r2SCAN meta-GGA predicts that HfMn6Ge6 (P6/mmm) has an energy of formation of -0.26 eV per atom.
r2SCAN+rVV10 gives magnesium telluride (MgTe) (P4_2/mmc) a net moment of 0.00 μB per atom.
r2SCAN+rVV10 gives Zr2Te3F2 (P21) an energy of formation of -2.08 eV per atom.
r2SCAN+rVV10 gives CaN2Zr (R-3m) an energy of formation of -1.84 eV per atom.
r2SCAN meta-GGA gives GeRuTi4 (P-3m1) (remark: the magnetic order is undecided) a net moment of 0.10 μB per atom.
HSE06 hybrid DFT predicts that LiN3OY2Zr (R3m) has a calculated band gap of 2.44 eV.
r2SCAN meta-GGA gives As4Ba3Hg2Mn4 (I4/mmm) an energy of formation of -0.87 eV per atom.
r2SCAN meta-GGA predicts that CaCoCrSe6V (P2/c) has a calculated least direct gap of 0.23 eV.
r2SCAN+rVV10 predicts that Mo5NiP2 (Pmmn) has a net moment of 0.00 μB per atom.
r2SCAN+rVV10 gives LaS4V (P-1) an energy of formation of -1.55 eV per atom.
r2SCAN meta-GGA predicts that GaGe2Sb (R3m) has a density of 5.40 g/cm³, an energy above competing phases of 61 meV/atom, a cohesive energy of 3.34 eV/atom and a states at Fermi level of 0.02 per eV per atom.
r2SCAN meta-GGA gives CTi2Zr (P2/m) a net moment of 0.00 μB per atom.